| formula | symmetry | case | theory | remark | result |
|---|---|---|---|---|---|
| amorphous form of Ga2O3 | - | Ga atom (neighbours O at 1.82, 1.84 and 1.87 Å; H at 1.53 Å; nearest metal Ga at 3.05 Å; 1.53 Å from the defect) at an O vacancy holding one H (charge -1; as H on metal; the missing O was bonded to 3 Ga; nearest metals Ga at 1.9 Å, Ga at 1.9 Å, Ga at 2.0 Å, Ga at 2.6 Å and Ga at 3.2 Å) | HSE06 ΔSCF on r2SCAN geometries | not checked against measurements; a learned potential made the glass; metals trap two of the electrons; without the cell's charged background, about 0.2 eV higher per unit of positive charge | Ga 2p core-level shift (CLS) from the mean Ga binding energy in the pristine film -0.01 eV |
| cubic diamond (carbon) | - | carbon vacancy neighboring interstitial hydrogen (V_C–H_i), net spin 2 μB at charge -1 and 1 μB at charge -2 | r2SCAN | - | offset ΔQ of the potential energy curve minima for charge states -1 and -2 0.40 amu^½ Å; maximum ionic displacement between the -1 and -2 charge states 0.12 Å |
| rhombohedral barium titanium oxide | - | gadolinium atom occupying a titanium lattice site (GdTi) | DD-RSH-CAM | this method missed its lab check; 4f levels left out | E(1+/1−) - E_VBM 1.38 eV; E_CBM - E(1+/1−) 3.81 eV |
| interstitial germanium near the interface of a HfO2/SiO2 stack on Si0.75Ge0.25(001) strained to the Si lattice | - | 2.3 Å into the amorphous SiO2 from interface 4, the lower (001) face of Si0.75Ge0.25 against SiO2, bonded to 3 O at charge +2, bonded to 1 H + 1 O + 1 Si at charge 0 | HSE06 | one site in one model | net spin polarization N↑ − N↓ in charge state +2 0.00 μB; shortest bond length of the Ge atom, to O, charge state +2 1.919 Å; atomic charge of Ge in the intrinsic atomic orbital basis, charge state +2 0.94 e |
| fluorinated wurtzite ZnO(10-10), with 11.9 F per nm² | - | F atom (bonded to 3 Zn of the surface) of reacted F2 (split into 2 × F (on Zn)), coverage 0.75 per nm² | r2SCAN+rVV10 | the surface is metastable, as it has a lower form; other products may be lower | shortest F–Zn bond length to the surface 2.00 Å; maximum bond length r_max(F–Zn_surf) 2.04 Å; vertical distance above the highest heavy atom of the adsorbate-free surface -1.5 Å |
| ordered Hf0.5Zr0.5O2 | Pc | chromium atom occupying a hafnium lattice site (CrHf), polar orthorhombic phase, Hf and Zr in alternate (001) planes, charge -2, spin 2, about C1 symmetry, nucleus: Hf with 7 O at 2.04 to 2.29 Å, 3.69 Å from the atom with the most spin | DD-PBE0 on HSE06 geometries | - | net spin within the atom's Voronoi cell 0.005 electrons |
| diamond cubic Si | Fd-3m | As on Si's site next to interstitial F, net spin 0 μB at charge +2 and 1 μB at charge +1 | DD-r2SCAN | one charge is never the lowest (negative U); the pair isn't bound at some charges; such values missed their lab check | ΔE_rel at q = +2, initial geometry q = +1 0.23 eV; Huang–Rhys factor S for relaxation in charge state +2 from the geometry of charge state +1 8.2; effective harmonic phonon energy of the q = +2 potential energy curve in the +2/+1 configuration coordinate diagram 28 meV; ΔE_rel at q = +1, initial geometry q = +2 0.12 eV; Huang–Rhys factor S for relaxation in charge state +1 from the geometry of charge state +2 6.3; effective harmonic phonon energy of the q = +1 potential energy curve in the +2/+1 configuration coordinate diagram 18 meV |
| 4H-SiC | P63mc | Mg on Si's site next to interstitial C, on the quasi-cubic site of Si, net spin 1 μB at charge +1 and 0 μB at charge 0, in a metastable form at charge 0 | HISS + one-dimensional multiphonon theory with HSE06 coupling | it has rearranged away from the named sites; other routes probably dominate; such values missed their lab check badly, and real capture can be far faster | direct multiphonon electron capture cross-section at 300 K, charge state +1 6.1e-22 cm² |
| tetragonal strontium titanium oxide | - | rhenium atom occupying a titanium lattice site (ReTi), charge +2, spin 1/2, about C1 symmetry, nucleus: Re with 6 O at 1.84 to 1.96 Å, part of the defect and with the most spin | HSE06 | transition-metal guests' couplings missed their lab check; some of the distortion may be the host's own; the orbital term is left out, and may be large | anisotropic ¹⁸⁷Re hyperfine constant b (A∥ = a + 2b) -229 MHz |
| OH adsorbed on Ir(111) precovered with 1.9 acac per nm² | - | 1.61 nm² cell, acac: acetylacetonate | rev-vdW-DF2 | this method missed its lab check on clean surfaces; the clean surface's cell may differ in width | change in adsorbate binding energy from the clean surface (positive = weakened, negative = strengthened) -0.18 eV |
| In-Ga-Zn oxide (amorphous, 3:2:1 metal atomic ratio) | - | Ga atom (bonded to 4 O; to 5 O without the defect; 3.62 Å from the defect) at interstitial H (charge -1; as H on metal; nearest metals Ga at 1.7 Å, Zn at 1.7 Å, Ga at 2.4 Å, In at 2.9 Å and In at 2.9 Å) | r2SCAN | not checked against measurements; a learned potential made the glass; usually not the lowest form at this charge; without the cell's charged background, about 0.2 eV higher per unit of positive charge; with the core hole its sign may differ | Ga 1s binding energy shift without final-state effects, relative to the Ga average in the defect-free film -0.14 eV; Ga 1s binding energy shift without final-state effects, relative to the same atom in the absence of the defect -0.04 eV |
| α-aluminium oxide | R-3c | zinc atom occupying an aluminum lattice site neighboring a zirconium atom occupying an aluminum lattice site (ZnAl–ZrAl), charge +1, spin 1/2, about C1 symmetry | r2SCAN on HSE06 geometries | - | combined contribution of all aluminum atoms to the net spin magnetisation -0.02 electrons; combined contribution of all oxygen atoms to the net spin magnetisation 0.98 electrons; combined contribution of all zinc atoms to the net spin magnetisation 0.04 electrons; combined contribution of all zirconium atoms to the net spin magnetisation 0.00 electrons |
| hydroxylated monoclinic HfO2(-111) slab carrying 2.3 bridging and 2.3 terminal OH groups per square nanometer | - | band of the skeletal bend at Hf bonded to five O (mixed with the Hf-O stretch of O bonded to C and two Hf; 2 modes per cell) at the reacting site after the step O-H* + Hf(OMe)4 → O-Hf(OMe)3* + MeOH, 1.3 nm² cell | r2SCAN+rVV10 | the product may have lower forms; less sure, as it couples to atoms that were held | proportion of the band due to the named motion 41 % |
| amorphous oxide of In and Zn in the atomic ratio 1:1 | - | O atom (bonded to 3 In and 1 Zn; 3.70 Å from the defect) at interstitial H (charge -1; as a hydroxyl; nearest metals In at 2.5 Å, In at 2.7 Å, In at 2.8 Å, In at 2.8 Å and In at 3.1 Å) | HSE06 on r2SCAN geometries | such values missed their lab check; a learned potential made the glass; it may ionize in a larger cell; metals trap two of the electrons, and in HSE06 such forms are almost never as stable as charge +1 | ¹⁷O quadrupole coupling constant (C_Q) 2.98 MHz |
| Ge(100)-(2×1), with one Cl on each dimer atom | - | etch step (*Ge)GeCl3 + F(g) → *Ge• + GeCl3F(g) (F• breaking the last Ge-Ge back bond; once the site has reacted with 2 Cl2), 1.28 nm² cell | HSE06-D3(BJ)//r2SCAN+rVV10 with a CCSD(T) cluster correction | not checked against measurements; includes the strain of a crowded layer | E_ads of the reactant prior to reaction (more negative = stronger binding) -0.10 eV |
| adsorbed CH2CH2OH on chd-precovered (1.9 nm⁻²) Ru(0001) | - | 1.59 nm² cell, chd: 1,3-cyclohexadiene | RPBE//rev-vdW-DF2 | the same calculation in rev-vdW-DF2 missed its lab check on clean surfaces; the clean surface's cell may differ in width | change in adsorbate binding energy from the clean surface (positive = weakened, negative = strengthened) 0.45 eV |
| CH3CCCHCCHCH adsorbate on the Co/Si-terminated CoSi2(110) facet | - | - | rev-vdW-DF2 | this method missed its lab check | reaction energy of formation from gaseous CH4 and gaseous H2 7.01 eV |
| amorphous oxide of Ga and Zn in the atomic ratio 5:1 | - | O atom (bonded to 3 Ga; 2.61 Å from the defect) at an O vacancy holding one H (charge -1; as H on metal; the missing O was bonded to 3 Ga; nearest metals Ga at 1.9 Å, Ga at 2.0 Å, Ga at 2.5 Å, Ga at 2.9 Å and Zn at 3.0 Å) | LAK on r2SCAN geometries | such values missed their lab check; a learned potential made the glass; metals trap two of the electrons; includes a lasting rearrangement of the glass; the sign means little, as η is near 1 | ¹⁷O quadrupole coupling constant (C_Q) 3.84 MHz |
| ordered In0.5Al0.5P | P-4m2 | rhenium atom occupying an aluminum lattice site (ReAl) | DD-RSH-CAM | - | no-phonon line energy for electron trapping by the defect in charge state +1 1.60 eV; relaxation energy E_rel (electron capture, initial charge +1) 0.11 eV; PL peak position for radiative electron capture by the +1 charge state 1.49 eV; emission linewidth at 300 K for electron capture by the +1 charge state 0.17 eV |
| α-cristobalite SiO2(101) with a single-silanol surface concentration of 4.9 × 10¹⁴ cm⁻² | - | reaction O-GaMe2* + OH → O-GaMe(CH2)* + H2O (hydrogen abstraction by a radical; following O-H* + GaMe3 → O-GaMe2* + CH4; the grafted Ga is bonded to one O and one OH of the surface), 1.63 nm² cell | transition-state theory on rev-vdW-DF2//r2SCAN+rVV10 | not checked against measurements; a lower path may exist; depends by tenths of an eV on whether the radical is hydrogen-bonded; depends on whether the radical takes a hydrogen bond; the saddle may be that of another motion | base-10 logarithm of the forward reaction rate constant (s⁻¹) from the adsorbed complex at 100 °C 9.5; base-10 logarithm of the forward reaction rate constant (s⁻¹) from the adsorbed complex at 200 °C 10.5; base-10 logarithm of the forward reaction rate constant (s⁻¹) from the adsorbed complex at 300 °C 11.1; base-10 logarithm of the forward reaction rate constant (s⁻¹) from the adsorbed complex at 400 °C 11.6 |
| MgO | Fm-3m | B on Mg's site next to Li on Mg's site, in its lowest form at each charge | DD-r2SCAN | not checked against measurements | Ω_rel at q = 0 0.3 Å³; minimum dE_f/dε over defect orientations for biaxial tensile strain in the (001) plane, charge state 0 -17 meV/%; upper bound over defect orientations of the formation energy change per unit tensile biaxial strain in the (001) plane, defect charge 0 20 meV/%; rate of change of the formation energy with uniaxial-stress tensile strain along [110], q = 0, lowest value over orientations -33 meV/%; dE_f/dε for uniaxial stress ∥ [110] (ε > 0 in tension, q = 0, max. over orientations) 41 meV/% |
| third transition state of the Zr-O cleavage reaction in the aqueous etching of ZrO2 by H3PO4 (modeled with the ZrF3-OZr(OH)3 cluster) | - | 3 further explicit waters, etchant at 1 mol/L, a path on which the metal first binds the new group; at this point: Zr-O forms | ωB97M-V/SMD//B3LYP-D4 | - | Wiberg bond index of the Zr–O bond to the leaving group 0.42; Wiberg index for the partially formed Zr-O bond 0.09 |
| saturated GaAs(110) with one Ga–OH bond per topmost Ga and one As–H bond per topmost As | - | band of the antisymmetric C-H stretch of CH3 bonded to Si (6 modes per cell) at the reacting site after the step O-H* + SiMe3(NMe2) → O-SiMe3* + HNMe2, 1.4 nm² cell | PBEsol | not checked against measurements; the product may have lower forms | surface-normal component of the infrared intensity per cell 17 km/mol |
| amorphous In-Ga oxide (In:Ga = 1:1) | - | O atom (bonded to 2 In and 1 Ga; 3.53 Å from the defect) at interstitial H (charge -1; as H on metal; nearest metals In at 1.8 Å, In at 2.0 Å, Ga at 3.1 Å, Ga at 3.5 Å and Ga at 3.7 Å) | HSE06 on r2SCAN geometries | such values missed their lab check; a learned potential made the glass; usually not the lowest form at this charge | ¹⁷O quadrupole coupling constant (C_Q) 6.45 MHz |
| reaction Al(N(CH3)2)2(acac)* → Al(N(CH3)2)(acac)* + N(CH3)2* on Al-terminated Ni2Al3(10-11) | - | acac: acetylacetonate | rev-vdW-DF2 | this method missed its lab check | transition-state energy relative to the adsorbed reactant 0.52 eV; saddle-point energy with respect to the gaseous reactant -3.03 eV |
| Ge-site-doped SiGe (F-43m) with 7.3×10²⁰ Mn atoms per cm³ (3.12% of that sublattice) | - | ordered alloy, periodic array of neutral dopants, at the undoped r2SCAN lattice | r2SCAN | not checked against measurements | mean linear strain ε_lin if the fixed-cell constraint were released 0.044 %; ratio of linear lattice strain to dopant concentration, ε/N 0.60 Å³; calculated shift in band-gap energy when only the dopants' lattice strain is included 0.002 eV |
| Al(C2H5)3 on Al/Rh-terminated RhAl(110) in the presence of preadsorbed CH2CHCH2 (3.0 × 10¹⁴ cm⁻²) | - | 1.01 nm² cell | rev-vdW-DF2 | this method missed its lab check on clean surfaces; it may split as it lands | surface binding energy of the adsorbate, Eb (negative if bound) -1.03 eV; change in adsorbate binding energy from the clean surface (positive = weakened, negative = strengthened) 0.71 eV |
| BN | F-43m | Mg on B's site next to interstitial H, charge +1, spin 1/2, about Cs symmetry, nucleus: N with 4 B at 1.55 to 1.57 Å, 2.36 Å from the atom with the most spin | HSE06 | probably depends on the cell's size | isotropic hyperfine parameter A_iso of ¹⁴N 3.87 MHz; dipolar hyperfine coupling T of ¹⁴N (A∥ = A_iso + 2T) 3.87 MHz; ¹⁴N quadrupole coupling constant e²qQ/h 0.52 MHz; η_EFG 0.28; net spin within the atom's Voronoi cell 0.060 electrons; PAW-sphere s spin population of the atom 0.002 electrons |
| YAG (yttrium aluminum garnet) | Ia-3d | potassium atom occupying an yttrium lattice site (KY), with the pure elements as reservoirs | HSE06 | a hybrid suits this metal reservoir poorly; not checked against measurements | formation energy ΔEf with the Fermi level at the center of the bandgap 7.56 eV; ground-state defect charge for EF − EV = Eg/2 -2 e; formation energy in the +1 charge state with the Fermi level at the valence band maximum 10.76 eV; formation energy in the 0 charge state with the Fermi level at the valence band maximum 11.33 eV; formation energy in the -1 charge state with the Fermi level at the valence band maximum 12.43 eV; formation energy in the -2 charge state with the Fermi level at the valence band maximum 13.84 eV |
| CH2CHCHCH2 adsorbed on Rh(100) | - | - | r2SCAN+rVV10//rev-vdW-DF2 | the same calculation in rev-vdW-DF2 missed its lab check | surface binding energy of the adsorbate, Eb (negative if bound) -3.12 eV; reaction energy of formation from gaseous CH4 and gaseous H2 2.23 eV |
| hydroxylated monoclinic ZrO2(-111), with 4.5 bridging OH per nm² | - | C atom (in C7H11NZr; bonded to H, 2 C and Zr; one of 5 alike) of the adsorbed product of the step O-H* + O-Zr(C5H5)(NMe2)2* → (O)2Zr(C5H5)(NMe2)* + HNMe2 (earlier: ZrCp(NMe2)3 binds at O-H and loses NMe2 as HNMe2), coverage 0.75 per nm² | PBEsol ΔSCF on r2SCAN+rVV10 geometries | not checked against measurements; the product may have lower forms | C 1s CLS vs. gaseous ZrCp(NMe2)3 (C bonded to H, 2 C and Zr) -0.80 eV |
| cleavage of SiH3Cl* into SiH2Cl* + H* on a tetragonal MoSi2(112) slab terminated by Si and pre-covered by 9.7 CO per nm² | - | 1.24 nm² cell | harmonic transition-state theory on r2SCAN+rVV10//rev-vdW-DF2 | the same calculation in rev-vdW-DF2 missed its lab check on clean surfaces' barriers; the layer has a lower arrangement that the search missed; the surface itself rearranges; counts from the reactant's rearranged layer; the top may be too high, as its layer is in a higher form than the reactant's; may include a further rebuilding of the surface | log10 of the reactive sticking coefficient at 300 °C, neglecting site blocking by the layer -20.6 |